Calculated properties

We ran PBE0-D3(BJ)//ωB97X-D3(BJ) on Mo(CO)(PH3) → Mo(PH3) + CO (gas phase) (remark: not checked against measurements; a ground state's spin is unsure; a species has a lower, rearranged form; the neutral has a lower form) and found that its energy required to break the bond at T = 0 K is 1.50 eV.
When the RuO(OH) + O channel of gas-phase RuO2(OH) dissociation is calculated with PBE0-D3(BJ)//ωB97X-D3(BJ) (remark: not checked against measurements; a ground state's spin is unsure), the energy required to break the bond at T = 0 K is 4.67 eV.
When the SiBr2I + Cl channel of gas-phase SiClBr2I dissociation is calculated with PBE0-D3(BJ)//ωB97X-D3(BJ) (remark: not checked against measurements), the energy required to break the bond at T = 0 K is 4.31 eV.
We ran CCSD(T)//ωB97X-D3(BJ) on Mo(OH)4 → Mo(OH)3 + OH (gas phase) (remark: not checked against measurements) and found that its energy required to break the bond at T = 0 K is 3.58 eV.
We ran r2SCAN-D4//ωB97X-D3(BJ) on the gas-phase dissociation TiMe2 → TiMe + CH3 (remark: not checked against measurements) and found that its energy required to break the bond at T = 0 K is 2.54 eV.
When Zr(GeH3)Cl3 → ZrCl3 + GeH3 (gas phase) is calculated with B2GP-PLYP-D3(BJ)//ωB97X-D3(BJ) (remark: not checked against measurements), the energy required to break the bond at T = 0 K is 2.48 eV.
We ran CCSD(T)//ωB97X-D3(BJ) on the gas-phase dissociation LaCl3(OH2) → LaCl2(OH2) + Cl (remark: not checked against measurements) and found that its energy required to break the bond at T = 0 K is 5.47 eV.
We ran r2SCAN-D4//ωB97X-D3(BJ) on the gas-phase dissociation Fe(CO)3(NCMe) → Fe(CO)3 + MeCN (NCMe: acetonitrile) (remark: not checked against measurements) and found that its energy required to break the bond at T = 0 K is 1.41 eV.
We ran r2SCAN-D4//ωB97X-D3(BJ) on the ZrI + I channel of gas-phase ZrI2 dissociation (remark: not checked against measurements; a ground state's spin is unsure) and found that its energy required to break the bond at T = 0 K is 3.80 eV.
When Ru(OH)3 → Ru(OH)2 + OH (gas phase) is calculated with CCSD(T)//ωB97X-D3(BJ) (remark: not checked against measurements), the energy required to break the bond at T = 0 K is 3.02 eV.
We ran B2GP-PLYP-D3(BJ)//ωB97X-D3(BJ) on ZrF4(AsH3) → ZrF4 + AsH3 (gas phase) (remark: not checked against measurements) and found that its energy required to break the bond at T = 0 K is 0.40 eV.
When the gas-phase dissociation P(NH2)3 → P(NH2)2 + NH2 is calculated with CCSD(T)//ωB97X-D3(BJ) (remark: not checked against measurements), the energy required to break the bond at T = 0 K is 3.51 eV.
We ran ωB97M-V//ωB97X-D3(BJ) on the loss of one Co atom from Co(C2H4) to give C2H4 in the gas phase (remark: not checked against measurements; the double hybrid and the other functionals disagree; a ground state's spin is unsure; spin-contaminated) and found that its energy required to break the bond at T = 0 K is 0.80 eV.
We ran CCSD(T)//ωB97X-D3(BJ) on VO(NH2)3 → VO(NH2)2 + NH2 (gas phase) (remark: not checked against measurements; some of this molecule's thresholds have a large triples correction) and found that its energy required to break the bond at T = 0 K is 3.31 eV.
When the gas-phase dissociation Nb(NMe2)3 → Nb(NMe2)2 + NMe2 is calculated with PBE0-D3(BJ)//ωB97X-D3(BJ) (remark: not checked against measurements), the energy required to break the bond at T = 0 K is 3.25 eV.
We ran r2SCAN-D4//ωB97X-D3(BJ) on the gas-phase dissociation Si2H5(NiPr2) → SiH3SiHN(CH(CH3)2)2 + H (parent molecule: (diisopropylamino)disilane) (remark: not checked against measurements) and found that its energy required to break the bond at T = 0 K is 3.42 eV.